First-principles data

compound  symmetry  case  functional  remark  result
Zr2N2Te  P-3m1  Hf substituting for Zr, 1 in 12  r2SCAN+SOC  doubtful: it includes the strain energy of another functional's geometry  energy of substitution 0.07 eV
Fe$_{5}$Co  No. 164  -  HSE06 hybrid DFT  -  net magnetization 2.62 μ_B/atom
NbW$_{3}$MoC$_{5}$  No. 156  neutral C vacancy (VC) (site 2 of 5), 40-atom supercell, referenced to the pure elements  r2SCAN meta-GGA  -  defect formation enthalpy ΔH$_{f}$ 2.49 eV
(100)-oriented BaMoFeP$_{2}$ surface  No. 119  film 3.9 angstroms in thickness  r2SCAN meta-GGA  -  work function φ 4.07 eV